Calculated properties

Ba₂LuO₃(O₂) (P2₁/c)
functional: hybrid DFT (HSE06)
net magnetization: 0.0 μB per atom

CuPt₂ScO₆ (P2)
functional: DFT (r2SCAN)
net magnetization: 0.0 μB per atom

Cu₂ZrRuO₆ (P2₁)
functional: DFT (r2SCAN)
net magnetization: 0.0 μB per atom

CoPd₇Ga₄ (P2₁/m)
functional: DFT (r2SCAN)
net magnetization: 0.0 μB per atom

MgNi₃O₆ (Cmmm)
functional: DFT (r2SCAN)
net magnetization: 0.0 μB per atom

beta-LiPb
functional: DFT (r2SCAN)
net magnetization: 0.0 μB per atom

TiC₈ (P6/mmm)
functional: DFT (r2SCAN)
net magnetization: 0.0 μB per atom

Ba(VO)2(AsO4)2 (Cc)
functional: r2SCAN+U
remark: the magnetic order is undecided
net magnetization: 0.0 μB per atom

Mg₇VO₈ (Pmmm)
functional: r2SCAN+U
net magnetization: 0.0 μB per atom

NaAlVO₄F (C2/c)
functional: r2SCAN+rVV10
net magnetization: 0.0 μB per atom

Sr₂FeH₆ (Fm3̄m)
functional: DFT (r2SCAN)
net magnetization: 0.0 μB per atom

La2Yb2Te5 (C2/m)
functional: r2SCAN+rVV10
net magnetization: 0.0 μB per atom

AgCrS2 (P63mc)
functional: DFT (r2SCAN)
net magnetization: 0.0 μB per atom

AgCo₂InTe₆ (P1)
functional: r2SCAN+rVV10
remark: the magnetic order is undecided
net magnetization: 0.2 μB per atom

GaSiBO₅ (P2₁/c)
functional: DFT (r2SCAN)
net magnetization: 0.0 μB per atom

MgBe7S8 (C2)
functional: DFT (r2SCAN)
net magnetization: 0.0 μB per atom

Hf₂FeP (P2₁/m)
functional: DFT (r2SCAN)
net magnetization: 0.0 μB per atom

GaMo₃O₆ (R3̄m)
functional: DFT (r2SCAN)
net magnetization: 0.0 μB per atom

MnNb₄Te₄ (Ibam)
functional: r2SCAN+rVV10
net magnetization: 0.0 μB per atom

MgNb2N4 (Ima2)
functional: r2SCAN+rVV10
net magnetization: 0.0 μB per atom

Ir4CuIn4 (Imm2)
functional: DFT (r2SCAN)
remark: the magnetic order is undecided
net magnetization: 0.0 μB per atom

MnFeSiO4 (Pnma)
functional: DFT (r2SCAN)
net magnetization: 0.0 μB per atom

Sr₂MgRhO₆ (I4/m)
functional: hybrid DFT (HSE06)
net magnetization: 0.0 μB per atom

Cu₂TiO₅ (Cmcm)
functional: r2SCAN+U
net magnetization: 0.0 μB per atom